Simulation summary

When O vacancy with 2 added H atoms near the amorphous HfO₂/amorphous Al₂O₃ interface (d_int = 0.1 Å (in a-Al₂O₃, from interface #1)) is calculated with DFT-r2SCAN (remark: one site in one model; one charge is only metastable; the passivant doesn't stay bonded at the defect; a nearby site is lower; a lower state of another sort isn't counted; the same calculation in HSE06 missed its lab check), the defect level (+3/+2) above EV of a-HfO₂ is -0.14 eV.